First-principles data

With RPBE//r²SCAN+rVV10, we obtain for the etch step Cl2(g) → Cl (on 1 Hf and 1 O) + Cl (on 1 Hf), with the surface's Hf-O parted (Cl2 breaking its Cl-Cl bond) on uncovered monoclinic HfO2 (-111) (1.31 nm² slab cell) (remark: not checked against measurements) an adsorption energy before reaction (negative if bound) of 0.01 eV and a reaction energy from the separated reactants to the product of 0.26 eV. Calculations on an Ag interstitial (Ag_{i}) in TiSi2 (titanium disilicide) (space group Cmcm) with r2SCAN yield a q_Bader(Ag) of -1.70 e, an Ag magnetic moment of 0 μB, a relaxation volume of 28.5 Å3, a minimum Ag-Si distance of 2.26 Å and a minimum Ag-Ti distance of 2.80 Å. With LDA, we obtain for polar Pca2₁ ZrO2 containing Lu on 6.25% of cation sites together with compensating O-site vacancies on 1.56% of O sites (ε = +2% (biaxial), (111) film, Zr30Lu2O63 SQS supercell, uniform P reversal, spacer and polar layers trading places) (remark: not checked against measurements) an activation barrier for ferroelectric switching of 16.6 meV per formula unit, a total energy change on polarization reversal with the dopant configuration frozen of 9.3 meV per formula unit and a spontaneous polarisation along c, taken as half the switched charge of 44.6 μC cm⁻². With r²SCAN+rVV10, we obtain for the etch step (*O)SiF3 + Cl(g) → *O• + SiClF3(g) (Cl• breaking the last Si-O back bond, from the Si side; once the site has reacted with 1 HF) on amorphous SiO2 with 4.1 F/nm² (one Si at the site coordinated before the step to F at 1.56, 1.56 and 1.57 Å and O at 1.60 Å, 1.45 nm² simulation cell) (remark: this method missed its lab check on barriers; one patch of a glass that a learned potential made; one site of one small amorphous model; semilocal DFT tends to lower or remove radicals' barriers; the surface is metastable, as it has a lower form) an intrinsic barrier from the adsorbed state of 1.05 eV, a reverse barrier from the adsorbed products of 0.03 eV and an overall activation barrier including product desorption (maximum energy increase from any state to a subsequent one) of 1.50 eV.